First-principles data

Ca₃Si₂O₇ (No. 14) by DFT-r2SCAN -> net spin moment 0.00 μB per atom